DFT results

formula & system & method & remark & result \\
\hline
α-cristobalite SiO2(101) with 4.9 single silanols per nm² & reaction O-Fe(iPr-amd)* + H2O + H2O → O-Fe(OH)* + HiPr-amd + H2O (co-reactant's ligand exchange; following O-H* + Fe(iPr-amd)2 → O-Fe(iPr-amd)* + HiPr-amd; the grafted Fe is bonded to one O and one OH of the surface; iPr-amd = N,N'-diisopropylacetamidinato), 1.63 nm² cell & RPBE//r²SCAN+rVV10 & not checked against measurements & binding energy of both co-adsorbed molecules before reaction, negative if bound -0.60 eV; E(separated products) − E(separated reactants) -0.26 eV; reaction energy ΔE, separated reactants → separated products, at the most favorable site found -0.37 eV; energy of the adsorbed products relative to the separated reactants, before desorption -0.74 eV; total desorption energy of the two gaseous products 0.48 eV \\
amorphous Si3N4 with 4.3 NH2 and 4.3 NH per nm² & etch step (*N)2(*NH)Si(NH2) + HF(g) + H2O(g) → (*N)2SiF(NH2)···*NH2 + H2O(g) (HF adding across the Si-N back bond (to *NH), with H2O as the proton's relay), at the Si that starts bonded to N at 1.71, N at 1.71, N at 1.81 and N at 1.85 Å, 1.16 nm² cell & rev-vdW-DF2//r²SCAN+rVV10 & not checked against measurements; one patch of a glass that a learned potential made; one site of one small amorphous model; the surface is metastable, as it has a lower form & energy of co-adsorption of both molecules prior to reaction (exothermic negative) -1.68 eV \\